rhombohedral Co3RuNb2 (R-3m, rhombohedral), under biaxial strain of +1.5% in the (0001) plane / rMS-RPBEl / N(E) within ~0.2 eV of E_F 1.464 states/eV per atom
monoclinic Cr2Y2Si3 (C2/m, monoclinic) / DFT (r2SCAN) / N(E) within ~0.2 eV of E_F 0.606 states/eV per atom
Mo4GaGeC2 (P-6m2), -4.5% uniaxial strain along [0001] / DFT (LDA) / N(E) within ~0.2 eV of E_F 0.526 states/eV per atom
B19 TiPt (Pmma), +4.5% uniaxial strain along [010] / DFT (r2SCAN) / N(E) within ~0.2 eV of E_F 1.018 states/eV per atom / average Fermi velocity 2.839 10⁵ m/s / E_strained − E_unstrained 26.56 meV per atom / uniaxial stress (tension positive) 10.78 GPa
tetragonal MoCrN2 (P4/mmm, tetragonal), under 6 GPa / PBEsol+SOC / N(E) within ~0.2 eV of E_F 0.725 states/eV per atom / highest spin magnetic moment among all atomic sites 2.202 Bohr magnetons / largest orbital moment magnitude on any atom 0.035 Bohr magnetons
LaCoIr (Imma), at 20 GPa / r²SCAN+SOC / N(E) within ~0.2 eV of E_F 0.781 states/eV per atom
D022-Al3Mg / DFT (LDA) / N(E) within ~0.2 eV of E_F 0.382 states/eV per atom / average Fermi velocity 12.19 10⁵ m/s
tetragonal Cd3Ag4MgCa2 (P-4m2, tetragonal) / DFT (PBEsol) / N(E) within ~0.2 eV of E_F 0.426 states/eV per atom
orthorhombic AgRu5MoW (Amm2, orthorhombic), under biaxial strain of +0.8% in the (001) plane / DFT (r2SCAN) (remark: doubtful: the average over energy may be far from the value at the Fermi level itself, and can even change the other way) / N(E) within ~0.2 eV of E_F 0.744 states/eV per atom
L12 PtNi3 (Pm-3m), +2% biaxial strain in the (111) plane, other dimensions held / DFT (PBEsol) / N(E) within ~0.2 eV of E_F 1.669 states/eV per atom / average Fermi velocity 2.461 10⁵ m/s / degree of spin polarisation around E_F -65.76 % / highest spin magnetic moment among all atomic sites 0.711 Bohr magnetons / E_MCA (positive: easy axis, negative: easy plane) 0.079 meV per atom / K_MCA (> 0 for an easy axis) 1.044 MJ/m³
cubic lanthanum diphosphide (LaP2) (Fm-3m, cubic) / AM05 / N(E) within ~0.2 eV of E_F 0.992 states/eV per atom / average Fermi velocity 5.499 10⁵ m/s
tetragonal Pt2FeMn3 (P4/mmm, tetragonal) / DFT (PBEsol) / N(E) within ~0.2 eV of E_F 0.780 states/eV per atom / degree of spin polarisation around E_F 31.02 % / highest spin magnetic moment among all atomic sites 3.630 Bohr magnetons / μ_orb of the most magnetic element 0.034 Bohr magnetons
Hf2Nb3Te4 (Cm) / DFT (r2SCAN) / N(E) within ~0.2 eV of E_F 0.392 states/eV per atom
SrMgAg5 (I-4m2), -1% biaxial strain in the (001) plane / DFT (PBEsol) / N(E) within ~0.2 eV of E_F 0.402 states/eV per atom / E_strained − E_unstrained 1.707 meV per atom / average in-plane stress (tensile positive) -1.410 GPa
cubic Ru3Cr (Pm-3m, cubic), under uniaxial strain of +2.4% in the [001] direction / LAK / N(E) within ~0.2 eV of E_F 1.066 states/eV per atom / average Fermi velocity 4.377 10⁵ m/s / E_strained − E_unstrained 5.844 meV per atom / uniaxial stress (tension positive) 5.655 GPa
tetragonal CoTiC2 (P4/nmm, tetragonal) / revTPSS / N(E) within ~0.2 eV of E_F 0.558 states/eV per atom
tetragonal Al6ScMg (P4/mmm, tetragonal), under biaxial strain of +1% in the (001) plane / rev-vdW-DF2 / N(E) within ~0.2 eV of E_F 0.439 states/eV per atom / average in-plane stress (tensile positive) 1.528 GPa
trigonal VHf2Se3Te3 (P3m1, trigonal), in the unit cell of Hf2TaSe3Te3 / rev-vdW-DF2 / N(E) within ~0.2 eV of E_F 0.446 states/eV per atom / degree of spin polarisation around E_F 54.24 % / highest spin magnetic moment among all atomic sites 1.342 Bohr magnetons
Re2S2SeTe, isolated sheet, in the unit cell of W2S2SeTe / DFT (r2SCAN) / N(E) within ~0.2 eV of E_F 0.359 states/eV per atom
Ti5Ru3 (P4/mmm), +2.4% biaxial strain in the (100) plane, other dimensions held / DFT (PBEsol) / N(E) within ~0.2 eV of E_F 0.764 states/eV per atom / E_strained − E_unstrained 22.97 meV per atom / average in-plane stress (tensile positive) 9.900 GPa
La2Ru3CoAl4 (P-4m2) / HSE12s / N(E) within ~0.2 eV of E_F 0.386 states/eV per atom
hexagonal CuNi6Ge (P-6m2, hexagonal), under uniaxial strain of +3% in the [1-100] direction / DFT (PBEsol) / N(E) within ~0.2 eV of E_F 1.263 states/eV per atom / degree of spin polarisation around E_F -42.68 % / highest spin magnetic moment among all atomic sites 0.257 Bohr magnetons / E_strained − E_unstrained 5.794 meV per atom / uniaxial stress (tension positive) 5.721 GPa
trigonal ordered Ta0.5Nb0.5N (P-3m1, trigonal), under biaxial strain of +0.75% in the (11-20) plane / DFT (PBEsol) / N(E) within ~0.2 eV of E_F 0.263 states/eV per atom / E_strained − E_unstrained 2.155 meV per atom / average in-plane stress (tensile positive) 4.884 GPa
WNi7 (Fm-3m) / TM / N(E) within ~0.2 eV of E_F 0.932 states/eV per atom / degree of spin polarisation around E_F -38.57 % / highest spin magnetic moment among all atomic sites 0.797 Bohr magnetons
rhombohedral FeTi2ScO6 (R3, rhombohedral) / PBEsol+SOC / N(E) within ~0.2 eV of E_F 0.389 states/eV per atom / highest spin magnetic moment among all atomic sites 3.432 Bohr magnetons / largest orbital moment magnitude on any atom 0.090 Bohr magnetons
cubic InAu6Sr2 (Fm-3m, cubic), under 0.5 GPa / DFT (PBEsol) (remark: doubtful) / N(E) within ~0.2 eV of E_F 0.252 states/eV per atom
tetragonal SnHg3Se2Te2 (P4/mmm, tetragonal) / AM05 / N(E) within ~0.2 eV of E_F 0.369 states/eV per atom
Ti3Ga (Cmcm), on the lattice of Ti3Pb / r²SCAN+rVV10 (remark: doubtful: the average over energy may be far from the value at the Fermi level itself, and can even change the other way) / N(E) within ~0.2 eV of E_F 0.897 states/eV per atom
epsilon-iron carbide / DFT (PBEsol) / N(E) within ~0.2 eV of E_F 0.831 states/eV per atom / degree of spin polarisation around E_F -28.54 % / highest spin magnetic moment among all atomic sites 1.856 Bohr magnetons / E_MCA (positive: easy axis, negative: easy plane) 0.036 meV per atom / K_MCA (> 0 for an easy axis) 0.598 MJ/m³ / μ_orb of the most magnetic element 0.044 Bohr magnetons [experiment: Fe3C (cementite, Pnma): magnetic anisotropy constant 0.334 MJ/m³ (magnetocrystalline anisotropy energy)]
trigonal ordered Ti1.5Hf1.5C2 (P3m1, trigonal), in the unit cell of Ti3V3C4 / DFT (r2SCAN) / N(E) within ~0.2 eV of E_F 0.256 states/eV per atom
tetragonal CdHg2Te3 (I4/mmm, tetragonal), in the unit cell of Hg2ZnTe3 / HSEsol / N(E) within ~0.2 eV of E_F 0.360 states/eV per atom
hexagonal Al4Pd2Sc3 (P-6, hexagonal) / hybrid DFT (HSE06) / N(E) within ~0.2 eV of E_F 0.250 states/eV per atom